Computed values

We ran PET-MAD (a learned potential, grain ang: 16, relaxed ang: 12) on a Σ17(530) grain boundary in Cu with S at interstitial site 1 and found that its ΔE_seg per defect is -0.752 eV, its grain-boundary energy γGB is 0.583 J m⁻² and its grain boundary expansion is 0.626 angstrom.
We ran a tunnelling model on HSE06+SOC on B for Si in plane 5 (site 4, with 4 Si as neighbours) at a contact of amorphous Ti0.50Si0.50 on Si, sample 1 and found that its log10 of the specific contact resistivity in Ω·cm² is -9.20.
When a Σ13(134) grain boundary in Mo with O in hole 3 and C for its roomy atom and its tight atom taken out is calculated with r²SCAN (VASP, on a learned potential's structure, coarse mesh), the ΔE_seg per defect is -1.16 eV and the grain-boundary energy γGB is 1.72 J m⁻².
We ran MP2 (PySCF) on the P(NH2) insertion step at the H3Ge–PH2 bond and found that its dissociation energy of the complex back to reactants is 90.48 kJ/mol, its ΔE‡_ins is -36.18 kJ/mol and its product energy relative to separated reactants is -214.18 kJ/mol.
When the oxygen adlayer formed by exposing Zr(0001) to 1 langmuirs of O2 at 300 K is calculated with kinetic Monte Carlo on BEEF-vdW (VASP), the O coverage is 0.33 ML.
When a Σ11(113) grain boundary in Ir with P for its roomy atom is calculated with LDA (VASP, on a learned potential's structure), the ΔE_seg per defect is -1.39 eV and the grain-boundary energy γGB is -1.20 J m⁻².
We ran PET-MAD (a learned potential, unrelaxed) on In for Si in plane 3 (site 4, with 1 Ti and 4 Si as neighbours) at a contact of amorphous Ti0.50Si0.50 on Si, sample 7 and found that its energy of segregation from the bulk is -0.363 eV.
We ran r2SCAN on a Σ5(310) boundary in Mo with C segregated interstitially at both position 1 and position 3 and found that its ΔE_seg per defect is -1.48 eV, its grain-boundary energy γGB is -1.17 J m⁻², its grain boundary expansion is 0.778 angstrom and its specific grain boundary resistance is 1.555 fΩ m².
When Ge migration along the O-Si⁴⁺-O path at the Si(110)/SiO2 interface (model D, around site 8, Si-O-Si angles 127° and 136°) is calculated with HSE06, the formation energy (reference: atom in c-Si) is 3.17 eV, the final-state energy relative to the initial state of the hop is 1.10 eV and the migration barrier is 1.99 eV.
When a (10-12) ruthenium grain boundary with oxygen atoms occupying interstices 1 and 3 is calculated with LDA (CP2K, unrelaxed, minimal basis), the specific grain boundary resistance is 0.5775 fΩ m².
We ran PET-MAD (a learned potential) on lead diffusing via Si⁰–Si³⁺–O at the SiO2/Si(001) interface strained by +5.0% (model A, entry 1: d(Si–Si) = 2.39 Å, ∠Si–O–Si = 118°) and found that its formation energy (reference: atom in c-Si) is 1.89 eV and its final-state energy relative to the initial state of the hop is 0.978 eV.
We ran r2SCAN on a-Co0.50Si0.50/Si (contact sample 2, dopant: P_Si, plane 3, site 4, NN: 4 Si) and found that its volume increase due to the dopant is -0.671 Å³, its energy remaining after the dopant is removed is 0.00022 eV and its residual volume change after dopant removal (absolute value) is 0.095 Å³.